Formula & Symmetry & Case & Functional & 900 K Seebeck coefficient when doped to 1e+18 carriers per cubic centimeter [uV/K] & 900 K Seebeck coefficient when doped to 1e+19 carriers per cubic centimeter [uV/K] & 900 K Seebeck coefficient when doped to 1e+20 carriers per cubic centimeter [uV/K] & 900 K Seebeck coefficient when doped to 1e+21 carriers per cubic centimeter [uV/K] \\
\hline
MoLiS2 & P-1, No. 2 & valence-band holes & HSE06 + SOC & 805 & 616 & 417 & 219 \\